crystal  system  functional  remark  CQ(¹⁴N) [MHz]
w-aluminum nitride  complex formed by a substitutional oxygen impurity at the nitrogen site and a substitutional scandium impurity at the aluminum site, charge 0, spin 1/2, about C1 symmetry, nucleus: N with 4 Al at 1.87 to 1.90 Å, 3.57 Å from the atom with the most spin  DD-PBE0 on HSE06 geometries  the sign means little, as η is near 1  -0.18